Crystal	Space group	Theory	Effective mass of conduction electrons within the a–b plane [mₑ]	Electron effective mass along the c axis [mₑ]
Cs2TcBr5Cl	I4mm	r²SCAN+rVV10	3.8	2.0